According to optB88-vdW//r2SCAN+rVV10, the reaction RuO3(OH)* + H2 → RuHO3* + H2O on Cu2O(100) with 5.6 bridging OH per nm² (a model of copper's native oxide), carrying the product of O-H* + RuO4 → O-RuO3(OH)* (in-plane cell area 1.43 nm²) (remark: not checked against measurements; a higher saddle may lie on the way; a lower path may exist; a spin crossing wasn't calculated; its electronic state is in doubt; the precursor's own reaction is doubtful) has an energy barrier with respect to the adsorbed state of 1.45 eV and a saddle-point energy relative to the isolated reactants of 1.34 eV.

According to optB88-vdW//r2SCAN+rVV10, the reaction Ru(dmbd)(CO)3 → RuC9H10O3(NH2)* (in which the surface's Si-N bond parts, with what it took from the surface in brackets; Ru(dmbd)(CO)3 = tricarbonyl(2,3-dimethylbutadiene)ruthenium) on a-Si3N4 with an areal density of 4.3 per nm² for NH2 and 4.3 per nm² for NH (in-plane cell area 1.16 nm²) (remark: r2SCAN+rVV10 missed its lab check on barriers; its edge-sharing tetrahedra may be unusually reactive; one patch of a glass that a learned potential made; the slab has a lower form) has an energy barrier with respect to the adsorbed state of 1.77 eV and a saddle-point energy relative to the isolated reactants of 0.85 eV.

According to rev-vdW-DF2//r2SCAN+rVV10, initially unpassivated, dimerized diamond (100) in the symmetric (2×1) structure, after adsorbing 23.7 oxygen atoms per nm² (1.01 nm² slab cell) (remark: a rebuilt layer, which a real surface needn't reach; r2SCAN+rVV10 missed its lab check on level shifts; r2SCAN+rVV10's magnetism here may be an artefact) has a change in vacuum level on surface modification, aligned to the potential in the slab interior of 3.13 eV.

According to r2SCAN+rVV10, trifluoroacetylacetone (enol) adsorbed on bare Ge(100), with buckled dimers (p(2×2)) (not dissociated, surface concentration 0.78E14 cm-2) has a net Bader charge of the adsorbate of -0.99 e and a vacuum level shift ΔE_vac due to adsorption of 0.03 eV.

At the r2SCAN+rVV10 level, RuCp2 adsorbed on bare AlN(10-10) (not dissociated, surface concentration 1.08E14 cm-2) (remark: not checked against measurements; partly dissociated, with a bond stretched by over 18%) shows an E_ad (negative values indicate attraction to the surface) of -1.45 eV.

According to PBE0-D3(BJ)//ωB97X-D3(BJ), the gas-phase dissociative electron attachment e⁻ + Co(acac) → Co⁻ + acac (acac: acetylacetonato) (remark: not checked against measurements) has a thermodynamic energy threshold E_thr at 0 K of 2.80 eV.

According to r2SCAN+rVV10, a rearranged form of amorphous Al2O3 with OH, after replacing 3.6 OH per nm² by Br (1.11 nm² cell) (remark: a rebuilt layer, which a real surface needn't reach; one patch of a glass that a learned potential made) has a highest occupied energy level in the top half of the slab with respect to vacuum of -7.23 eV and an E_LUMO − E_vac for the upper half of the slab of -3.07 eV.

At the CCSD(T)//ωB97X-D3(BJ) level, the loss of I⁻ from AlFI on gas-phase electron attachment to leave neutral AlF (remark: not checked against measurements) shows a thermodynamic energy threshold E_thr at 0 K of -1.57 eV.

At the transition-state theory on HSE06-D3(BJ)//r2SCAN+rVV10 level, the reaction SiH2Cl2(g) → SiH2Cl* + Cl* (dissociative adsorption; SiH2Cl goes to the Si atom and Cl to the Ge atom) at neighbouring atoms of two dimers in one row (bare Si and bare Ge) on otherwise H-passivated Si(001)-2×1 surface (in-plane supercell area 2.36 nm²) (remark: r2SCAN+rVV10 missed its lab check on barriers) shows a log10 of the rate coefficient in s⁻¹ for crossing the barrier out of the adsorbed state at 800 °C of 11.1 and a log10 of the rate coefficient in s⁻¹ for crossing the barrier out of the adsorbed state at 1000 °C of 11.2.

At the PBEsol on r2SCAN geometries level, the (10-11) coherent twin boundary in hexagonal Be [P63/mmc, No. 194] (remark: not checked against measurements) shows a fault energy per unit area of 450 mJ/m².

According to optB88-vdW//rev-vdW-DF2, cyclo[C(CH2)CHCHCHCH]* → cyclo[C(CH2)CCHCHCH]* + H* on Pt(111) (remark: the same calculation in rev-vdW-DF2 missed its lab check) has an energy barrier for the surface reaction from the adsorbed initial state of 1.58 eV and an E_a,app (from the gas-phase reactant) of -1.57 eV.

According to PBEsol on HSE06+D3(BJ) geometries, an O dangling bond (backed by one Si) (charge +1; 0.3 Å into the amorphous SiO2 from the interface; nearest its centre are O at 0.0 Å, S at 1.6 Å and Si at 1.7 Å) in a stack of SiO2 (amorphous) on MoS2 (monolayer) (remark: atoms' shifts narrowly missed their lab check; one small model of the interface; atoms move off their sites) has an initial-state Mo 3d XPS shift produced by the defect at a single atomic site 3.4 Å from its center of 0.49 eV, an initial-state S 2p XPS shift produced by the defect at a single atomic site 3.5 Å from its center of 0.51 eV, an initial-state S 2p XPS shift produced by the defect at a single atomic site 3.6 Å from its center of 0.53 eV, a mean initial-state Mo 3d core-level shift (CLS) in binding energy due to the defect for 2 atoms at 3.6 Å from its centre of 0.53 eV, a mean initial-state S 2p core-level shift (CLS) in binding energy due to the defect for 2 atoms at 3.7 Å from its centre of 0.51 eV and an initial-state Si 2p XPS shift produced by the defect at a single atomic site 4.1 Å from its center of 0.57 eV.

According to DD-PBE0 on r2SCAN+rVV10 geometries, the anatase polymorph of TiO2 with substitution of 1 Ti by La and 1 O by F in every 16 formula units (most stable configuration found, stress-free, Pm symmetry) (remark: not checked against measurements) has a calculated E_gap of 3.45 eV.

According to LDA on r2SCAN+rVV10 geometries, Si in place of Al at the 180° domain wall on (21-30) in wurtzite AlN (an IDB* with a kink every 2½ cells, whose step moves those kinks, at +4% biaxial strain across the polar axis, charge +1, one defect per 83 Å² of wall) (remark: not checked against measurements; uncorrected for its images' field, which can attract the wall) has a defect-to-DW binding energy (positive means attraction) of 0.067 eV and a magnitude of the energy change of the defect from one domain to the other of 0.001 eV.

At the optB88-vdW//rev-vdW-DF2 level, the (100) surface of tetragonal molybdenum silicide Mo5Si3 [I4/mcm, No. 140] (outer planes as cut: Mo2/Mo2Si2/Mo2/Si2 at depths of 0.0/0.7/1.5/2.4 Å, axes: 9.7 × 9.7 × 4.9 Å) (remark: not checked against measurements) shows an electron work function of 4.48 eV.

According to r2SCAN+rVV10, a T-phase (P42/nmc) HfO2 (101) film with 2 layers of metal ions and vacuum on both sides (planes indexed using lattice constants 3.6, 3.6, 5.2 Å, after adsorption of 4 H2O on each face of the 45 Å² cell) (remark: not checked against measurements; it may have no barrier to the lower form; only metastable) has an average bond length d_avg in cation layer 1 from the surface (mean of both sides of the slab) of 2.109 angstrom.

According to ωB97M-V/SMD//B3LYP-D4, the aqueous GaCl2(H2O)-SbH2 + OH⁻ reaction (Ga–Sb cleavage, GaSb cluster model) (3 additional explicit water molecules, 1 M etchant, hydrolysis) (remark: this method missed its lab check; the metal has fewer neighbors than in many solids, so may react far more easily than its film; the metal may hold too few waters; ωB97M-V's barriers on metals are below measured ones) has a Gibbs energy of activation at 25 °C taken as the largest increase from the reactants or any preceding minimum of 170.9 kJ/mol and a log10 of the reaction rate per bond in 1/s from the Eyring equation at 25 °C with 1 M etchant of -17.1.

According to HSE, O vacancy with added F near the amorphous SiO2/amorphous InGaZnO4 interface (model 2) (d_int = 6.4 Å (in a-InGaZnO4, from interface #2)) (remark: one site in one model; includes a wider rearrangement of the stack; a lower structure may be missing; not checked against measurements) has a reaction energy of passivation with F2 as the atomic reservoir, E_F at midgap of amorphous InGaZnO4 (negative if exothermic) of -2.34 eV and a passivation reaction energy with HF as source and 1/2 H2 as by-product, E_F at mid-gap of amorphous InGaZnO4 (negative if exothermic) of 0.56 eV.

At the ωB97X-D3(BJ) level, gaseous TiCl3Br⁺ (doublet, cation of: bromotrichlorotitanium) shows a length of the shortest bond between central Ti and ligand Cl of 2.104 angstrom, a max. central atom-ligand distance d(Ti-Cl) of 2.185 angstrom, a distance between Ti and Br of 2.430 angstrom, a smallest bromine–titanium–chlorine angle of 76 deg, a largest bromine–titanium–chlorine bond angle of 114 deg and a smallest Cl–Ti–Cl valence angle of 115 deg.

At the HSE06 on r2SCAN geometries level, SnO2 (tetragonal, P42/mnm) with 2.08% S occupancy of the O site (1.1×10²¹ cm⁻³) (periodic array of neutral dopants, at the undoped r2SCAN lattice, site symmetry m, no spin-orbit coupling) (remark: this method missed its lab check; another form is close in energy, and other methods may prefer it; other states lie between the host-like edges) shows a calculated energy gap change due to doping, between the band edges of host character of 0.196 eV.

According to B3LYP-D4/C-PCM, the first transition state in the aqueous cleavage of the P-O bond of PO(OH)2-OSi(OH)3 (a cluster model of phosphosilicate glass) by water (helped by H3PO4) (3 further explicit waters, etchant at 1 mol/L, associative path; at this point: P-O forms and 2 H transfers) has a P–O(leaving group) distance of 1.591 angstrom, an imaginary-mode frequency ν_i (magnitude) of 618 cm⁻¹, a P-O distance (forming bond) of 1.764 angstrom and a ∠(forming bond, bond to LG) of 86 deg.

According to r2SCAN-D4//ωB97X-D3(BJ), the gas-phase electron-impact dissociative ionization TiH2F + e⁻ → TiH2⁺ (rearranged) + F + 2e⁻ (remark: not checked against measurements) has a thermodynamic energy threshold E_thr at 0 K of 13.28 eV.

At the vdW-DF2 level, TiCl4 on a (2×1)-O overlayer at threefold hollows on Mo(110), θ_O = 1/2 ML (not dissociated, surface concentration 0.89E14 cm-2) (remark: not checked against measurements; partly dissociated, with a bond stretched by over 18%; at best metastable, as a reacted form is lower in r2SCAN+rVV10) shows an E_ad (negative values indicate attraction to the surface) of -1.15 eV.

According to harmonic transition-state theory on r2SCAN+rVV10//rev-vdW-DF2, the reaction Ru(acac)(CO)2* → Ru(acac)(CO)* + CO* on Ru(10-11) (acac: acetylacetonate) (remark: the same calculation in rev-vdW-DF2 missed its lab check on barriers; only an estimate, as no saddle converged) has a log10 k_fwd (s⁻¹) at 200 °C of 12.3, a log10 k_fwd (s⁻¹) at 300 °C of 12.4, a log10 k_fwd (s⁻¹) at 400 °C of 12.4 and a log10 of the backward rate constant in site⁻¹ s⁻¹ at 300 °C and unit coverages of 7.8.